Computed values

| crystal | space group | case | measured | functional | result |
|---|---|---|---|---|---|
| CsCl-type LiPb | - | - | formation enthalpy = -61.2 kJ/mol (β-brass type, 298 K) | r²SCAN+rVV10 | E$_{form}$ -0.3 eV/atom |
| VRh | #65 | (021) surface | - | r²SCAN+rVV10 | E$_{surf}$ 2.9 J/m^2 |
| Lu$_5$Ir$_2$ | #15 | - | - | r2SCAN | mass density 12.38 g/cm^3; energy relative to competing phases -13 meV per atom; E$_{coh}$ per atom 5.88 eV/atom; density of states at the Fermi level 0.74 per eV per atom |
| AcCuSe2 | P21/c | - | - | r2SCAN | average volume per atom 26 Å3/atom |